Simulation summary

GGA-PBEsol predicts that a single ruthenium adatom on ruthenium (0001) with magnesium on a quarter of the top-layer lattice sites (remark: the added element's arrangement is assumed) has a minimum adatom–Ru distance at the TS of the lowest-barrier hop of 2.19 Å, a height above the topmost atom of the clean surface at the saddle point of the lowest-barrier hop of 1.28 Å, a q_Bader at the saddle point of the easiest hop of -0.40 e and an unsigned Hirshfeld spin moment of the adatom in the transition state for the easiest hop of 0.00 μ_B.